Computed values

r2SCAN predicts that hexagonal Fe2NiBa3O9 (space group No. 186) has a volumetric mass density of 6.42 g/cm3 and an atomisation energy per atom of 5.18 eV/atom.
r2SCAN gives rhombohedral Mn3NiCu2O8 (space group No. 166) a volumetric mass density of 5.69 g/cm3, an E_hull (compound itself excluded from the hull) of -12 meV atom⁻¹ and an atomisation energy per atom of 4.82 eV/atom.
r2SCAN predicts that orthorhombic PtRhAs (space group No. 62) has a volumetric mass density of 13.30 g/cm3, an E_hull (compound itself excluded from the hull) of 97 meV atom⁻¹, an atomisation energy per atom of 4.98 eV/atom and a density of states at the Fermi level of 0.18 per eV per atom.
r2SCAN predicts that orthorhombic TaPaO5 (space group No. 51) has a volumetric mass density of 8.22 g/cm3, an E_hull (compound itself excluded from the hull) of 41 meV atom⁻¹ and an atomisation energy per atom of 7.53 eV/atom.
In experiments on Mg3Bi2 (P-3m1), the density is 5.945 g/cm³ (298 K). r2SCAN predicts that Mg3Bi2 (space group Ia-3) (no spin) has a volumetric mass density of 5.22 g/cm3 and an atomisation energy per atom of 2.26 eV/atom.
r2SCAN+U predicts that FeTaO4 (space group P2/c) has a volumetric mass density of 7.61 g/cm3.
r2SCAN+U predicts that NiTcF6 (space group P-31c) has a volumetric mass density of 4.69 g/cm3 and an E_hull (compound itself excluded from the hull) of 8 meV atom⁻¹.
PBEsol gives hexagonal LiSbB2O6 (space group No. 176) a volumetric mass density of 4.05 g/cm3.
r2SCAN predicts that half-Heusler BiNiGd has a volumetric mass density of 10.32 g/cm3, an E_hull (compound itself excluded from the hull) of 4 meV atom⁻¹ and an atomisation energy per atom of 4.37 eV/atom.
LAK predicts that trigonal CaSr2P2 (space group No. 156) has a volumetric mass density of 2.99 g/cm3 and an E_hull (compound itself excluded from the hull) of 30 meV atom⁻¹.
In the lab, LiNiVO4 (spinel, Fd-3m) shows a density of 4.328 g/cm³ (X-ray density). r2SCAN+U predicts that orthorhombic lithium nickel vanadate (space group No. 74) has a volumetric mass density of 4.36 g/cm3 and an E_hull (compound itself excluded from the hull) of -8 meV atom⁻¹.
r2SCAN+rVV10 predicts that trigonal gadolinium dichloride (space group No. 164) has a volumetric mass density of 4.86 g/cm3, an E_hull (compound itself excluded from the hull) of -15 meV atom⁻¹ and an atomisation energy per atom of 4.73 eV/atom.
r2SCAN+U+rVV10 predicts that hexagonal VTlBr3 (space group No. 194) has a volumetric mass density of 5.80 g/cm3 and an E_hull (compound itself excluded from the hull) of 20 meV atom⁻¹.
r2SCAN predicts that Cs2AuSb (space group Cmcm) has a volumetric mass density of 5.66 g/cm3 and an E_hull (compound itself excluded from the hull) of -41 meV atom⁻¹.
In experiments on Ag3SI (β, Pm-3m), the density is 6.86 g/cm³ (single crystal, measured density). r2SCAN+D4 predicts that Ag3SI (space group R3) has a volumetric mass density of 6.92 g/cm3 and an E_hull (compound itself excluded from the hull) of 24 meV atom⁻¹.
PBE gives cubic Ni6Sc2B (space group No. 225) a volumetric mass density of 6.89 g/cm3, an E_hull (compound itself excluded from the hull) of -21 meV atom⁻¹, an atomisation energy per atom of 5.30 eV/atom and a density of states at the Fermi level of 1.11 per eV per atom.
Measurements on Ti2O3F (rutile, P42/mnm) find a density of 4.26 g/cm³ (X-ray density, X-ray cell). r2SCAN gives orthorhombic Ti2O3F (space group No. 38) a volumetric mass density of 4.13 g/cm3, an atomisation energy per atom of 6.48 eV/atom and a density of states at the Fermi level of 0.498 per eV per atom.
r2SCAN gives orthorhombic CaSi6 (space group No. 63) a volumetric mass density of 2.65 g/cm3, an E_hull (compound itself excluded from the hull) of 145 meV atom⁻¹, an atomisation energy per atom of 4.34 eV/atom and a density of states at the Fermi level of 0.27 per eV per atom.
r2SCAN gives orthorhombic CdKSbTe2S (space group No. 36) a volumetric mass density of 4.80 g/cm3, an E_hull (compound itself excluded from the hull) of 39 meV atom⁻¹ and an atomisation energy per atom of 2.64 eV/atom.
In experiments on Tl2O (R-3m), the density is 10.36 g/cm³ (rhombohedral) and the cohesive energy is 2.69 eV per atom (heats of formation). r2SCAN+rVV10 gives Tl2O (space group R-3m) a volumetric mass density of 10.40 g/cm3, an E_hull (compound itself excluded from the hull) of -86 meV atom⁻¹ and an atomisation energy per atom of 3.20 eV/atom.
In experiments on Ca3GeO5 (triclinic, P-1), the density is 3.55 g/cm³. r2SCAN gives hexagonal Ca3GeO5 (space group No. 186) a volumetric mass density of 3.52 g/cm3, an E_hull (compound itself excluded from the hull) of 30 meV atom⁻¹ and an atomisation energy per atom of 5.57 eV/atom.
r2SCAN predicts that hexagonal Ga4Ti2Hf3 (space group No. 193) has a volumetric mass density of 9.48 g/cm3, an E_hull (compound itself excluded from the hull) of 55 meV atom⁻¹, an atomisation energy per atom of 4.94 eV/atom and a density of states at the Fermi level of 0.68 per eV per atom.
r2SCAN predicts that La2GaGe2 (space group Immm) has a volumetric mass density of 6.58 g/cm3, an E_hull (compound itself excluded from the hull) of 107 meV atom⁻¹ and a density of states at the Fermi level of 0.61 per eV per atom.
r2SCAN predicts that monoclinic Cs2As4O7 (space group No. 5) has a volumetric mass density of 3.83 g/cm3, an E_hull (compound itself excluded from the hull) of 9 meV atom⁻¹ and an atomisation energy per atom of 3.99 eV/atom.
r2SCAN+U gives Ra2NdFeO5 (space group P21/c) a volumetric mass density of 7.38 g/cm3 and an E_hull (compound itself excluded from the hull) of -5 meV atom⁻¹.
r2SCAN gives cubic AlWTi2 (space group No. 225) a volumetric mass density of 8.00 g/cm3, an E_hull (compound itself excluded from the hull) of 21 meV atom⁻¹, an atomisation energy per atom of 5.50 eV/atom and a density of states at the Fermi level of 0.73 per eV per atom.
PBE predicts that La2CeAu3Te3 (space group P-62m) has a volumetric mass density of 8.89 g/cm3, an E_hull (compound itself excluded from the hull) of 69 meV atom⁻¹, an atomisation energy per atom of 4.34 eV/atom and a density of states at the Fermi level of 0.49 per eV per atom.
r2SCAN gives hexagonal HfU2 (space group No. 191) a volumetric mass density of 17.34 g/cm3, an E_hull (compound itself excluded from the hull) of 79 meV atom⁻¹, an atomisation energy per atom of 5.68 eV/atom and a density of states at the Fermi level of 1.45 per eV per atom.
In the lab, Fe3(PO4)2 (P21/c) shows a density of 3.94 g/cm³ (sarcopside, calculated from X-ray cell). r2SCAN+U predicts that sarcopside Fe3(PO4)2 (space group P21/c) has a volumetric mass density of 3.91 g/cm3 and an E_hull (compound itself excluded from the hull) of -27 meV atom⁻¹.
PBE gives rhombohedral ScNaS2 (space group No. 166) a volumetric mass density of 2.69 g/cm3, an E_hull (compound itself excluded from the hull) of -145 meV atom⁻¹ and an atomisation energy per atom of 4.59 eV/atom.
r2SCAN+U+rVV10 gives LiVCl3 (space group R-3) a volumetric mass density of 2.80 g/cm3 and an E_hull (compound itself excluded from the hull) of 16 meV atom⁻¹.
r2SCAN gives CaCuO2 (space group Cmcm) a volumetric mass density of 4.52 g/cm3, an E_hull (compound itself excluded from the hull) of 18 meV atom⁻¹ and an atomisation energy per atom of 4.91 eV/atom.